Computed values

ScCo2 [Fd-3m] by optB88-vdW => magnetic moment per atom 0.53 μB per atom
skutterudite Os4CeP12 by r²SCAN+D4 (remark: in its own antiferromagnetic order) => magnetic moment per atom 0.00 μB per atom
spinel Cr2CoO4 by revPBE+D3 (remark: D3 may have made this false) => magnetic moment per atom 0.00 μB per atom; vs measured: saturation moment per atom 0.0257 μB (spinel, 0 K)
tungsten oxide W18O49 [No. 10] by r²SCAN+rVV10 => magnetic moment per atom 0.00 μB per atom
beta-FeB by vdW-DF2 => magnetic moment per atom 0.60 μB per atom; vs measured: saturation moment per atom 0.56 μB (FeB type, bulk magnetic measurements)
CsCl-type GaRu by GGA-PBEsol => magnetic moment per atom 0.00 μB per atom
cerium telluride CeTe3 [No. 63] by GGA-PBEsol (remark: in its own antiferromagnetic order) => magnetic moment per atom 0.00 μB per atom
molybdenum fluoride MoF5 [No. 12] by B3LYP (remark: it relaxed far from the starting structure) => magnetic moment per atom 0.00 μB per atom
perovskite CoKF3 by PBE+D3 (remark: in its own antiferromagnetic order) => magnetic moment per atom 0.00 μB per atom
Ce3Ga3Ge2O10S3 [P-62c] by BEEF-vdW => magnetic moment per atom 0.14 μB per atom
gamma AlTi by PBE+D3 => magnetic moment per atom 0.00 μB per atom
ruthenium manganese germanide Ru2MnGe [No. 225] by vdW-DF2 (remark: in its own antiferromagnetic order) => magnetic moment per atom 0.00 μB per atom
NiSO4 [No. 63] by RPBE (remark: in its own antiferromagnetic order) => magnetic moment per atom 0.00 μB per atom
manganese tantalum oxide Mn3Ta2O8 [No. 88] by BLYP (remark: in its own antiferromagnetic order) => magnetic moment per atom 0.00 μB per atom
MnGeAs2 [I-42d] by BEEF-vdW (remark: in its own antiferromagnetic order) => magnetic moment per atom 0.00 μB per atom
spinel CdCr2S4 [Fd-3m] by revPBE+D3 (remark: D3 may have made this false) => magnetic moment per atom 0.86 μB per atom; vs measured: saturation moment per atom 0.793 μB (spinel, single crystal, 4.2 K, vapor transport grown)
Heusler MnRu2Si [No. 225] by OFR2 (remark: in its own antiferromagnetic order) => magnetic moment per atom 0.00 μB per atom
L12 LuPt3 [Pm-3m] by LAK => magnetic moment per atom 0.00 μB per atom
barium vanadium oxide BaV6O11 [No. 194] by PBE0 => magnetic moment per atom 0.56 μB per atom
B2 LuIr [Pm-3m] by vdW-DF2 => magnetic moment per atom 0.00 μB per atom
gadolinium silicide Gd5Si3 [No. 193] by GGA-PBE => magnetic moment per atom 4.67 μB per atom
Mn2CaO4 marokite by vdW-DF2 (remark: in its own antiferromagnetic order) => magnetic moment per atom 0.00 μB per atom
rhombohedral FeBiO3 by r²SCAN+D3 (remark: in its own antiferromagnetic order) => magnetic moment per atom 0.00 μB per atom; vs measured: FeBiO3 (perovskite): saturation moment per atom 0.01 μB (in a saturating field, 5 K, weak ferromagnetism of canted antiferromagnet, epitaxial film, SQUID magnetometry)
copper manganese oxide CuMnO2 [No. 12] by optB86b-vdW (remark: in its own antiferromagnetic order) => magnetic moment per atom 0.00 μB per atom